| Crystal | System | Functional | Remark | Gallium-71 quadrupolar coupling C_Q [MHz] |
|---|---|---|---|---|
| amorphous InGaZnO4 (cooled at 3 K/ps) | Ga atom (bonded to 4 O; 2.55 Å from the defect) at interstitial H (charge -1; as H on metal; nearest metals In at 1.8 Å, Ga at 1.9 Å, Ga at 2.5 Å, Ga at 2.8 Å and In at 3.8 Å) | LAK on r²SCAN geometries | such values missed their lab check; a learned potential made the glass; usually not the lowest form at this charge; includes a lasting rearrangement of the glass | 27.3 |